Computed values

When ordered Ba0.75Sr0.25O2 (space group Immm) is calculated with r2SCAN (remark: doubtful: the cell and its end members may not have kept one structure), the ΔE_mix vs. I4/mmm BaO2 and I4/mmm SrO2 is 14.16 meV/atom.